| crystal | symmetry | system | method | result |
|---|---|---|---|---|
| MoZrHf2N4 | No. 156 | +2% (0001) biaxial strain | GGA-PBEsol | electronic density of states near the Fermi level (within about 0.2 eV) 0.367 states/eV per atom; strain energy per atom 10.44 meV per atom; direction-averaged in-plane stress σ_ip (positive for tension) 7.355 GPa |
| IrPt3Si4 | Pm | +1.5% shear strain between [001] and [010] | GGA-PBE | electronic density of states near the Fermi level (within about 0.2 eV) 0.246 states/eV per atom; strain energy per atom 1.090 meV per atom; τ 1.538 GPa |